Calculations on a free-standing (010) film of 6 cation layers cut from polar orthorhombic (Pca21) ZrO2 (polar axis c, with 1 × (O replaced by NH) on each face per 27 Å² cell) with LDA on r2SCAN+rVV10 geometries (remark: not checked against measurements) yield a surface energy γ (mean of both faces, relative to the crystal and free NH3 and H2O at 0 K) of 2.79 J/m^2, an E_rel w.r.t. bulk monoclinic P21/c, NH3(g) and H2O(g) at 0 K of 819.2 meV per cation, a ΔE_bulk of the parent phase relative to the m-phase (P21/c) of 40.1 meV per cation and a substitution energy relative to the clean slab, per O replaced by NH, with NH3 as reactant and H2O as by-product (negative if exothermic) of 1.446 eV.
With PBEsol on r2SCAN+rVV10 geometries, we obtain for a freestanding HfO2 membrane with (001) faces and 6 cation layers, derived from the polar oIII polymorph (Pca2_1) (polar axis: c, cell area: 26 Å², adsorbed H2O: 4 per face, H⁺ moved from positive to negative face: 1) (remark: not checked against measurements) a surface energy γ (mean of both faces, relative to the crystal and free H2O at 0 K) of -1.13 J/m^2, an energy with respect to the bulk monoclinic (P21/c) phase and isolated H2O at 0 K of -248.5 meV per cation and a ΔE_bulk of the parent phase relative to the m-phase (P21/c) of 60.0 meV per cation.
Calculations on a free-standing Hf0.5Zr0.5O2 slab (parent phase: tetragonal P42/nmc, orientation: (112), cation layers: 8) (bare slab biaxially strained by -1.5%, Hf and Zr on alternating cation planes, indices based on a 3.6 × 3.6 × 5.2 Å unit cell) with HSE06 on r2SCAN+rVV10 geometries (remark: not checked against measurements) yield a surface energy γ (mean of both faces, relative to the equally strained crystal) of 1.57 J/m^2, a ΔE vs. unstrained bulk m-phase (P21/c) of 574.6 meV per cation, a total energy of the uncleaved crystal at matching strain relative to that of undeformed monoclinic bulk (space group P21/c) of 138.0 meV per cation and a magnitude of the vacuum-level step across the film of 0.05 eV.